[r²SCAN] Cu4InGaAl2S8 (space group Amm2): onset of the high-absorption region (α ≥ 10/μm) = 2.793 eV, optical reflectance for 589 nm light = 23.59 %, real part of the complex refractive index at 589 nm = 2.870, 589 nm extinction coefficient = 0.217, real part of the complex refractive index at 193 nm = 2.331, 193 nm extinction coefficient = 1.541
[r²SCAN] SrCuCl4 (space group I4/mcm): onset of the high-absorption region (α ≥ 10/μm) = 3.295 eV, optical reflectance for 589 nm light = 11.45 %, real part of the complex refractive index at 589 nm = 1.971, 589 nm extinction coefficient = 0.276, real part of the complex refractive index at 193 nm = 2.261, 193 nm extinction coefficient = 0.179
[r²SCAN] MgGeP2 (space group Fdd2): onset of the high-absorption region (α ≥ 10/μm) = 2.540 eV, optical reflectance for 589 nm light = 30.69 %, real part of the complex refractive index at 589 nm = 3.484, 589 nm extinction coefficient = 0.001, real part of the complex refractive index at 193 nm = 1.782, 193 nm extinction coefficient = 2.365
[LAK] ordered NaSbSe1.5S0.5 (space group Pm): onset of the high-absorption region (α ≥ 10/μm) = 2.080 eV, optical reflectance for 589 nm light = 35.73 %, real part of the complex refractive index at 589 nm = 3.910, 589 nm extinction coefficient = 0.475, real part of the complex refractive index at 193 nm = 0.919, 193 nm extinction coefficient = 1.982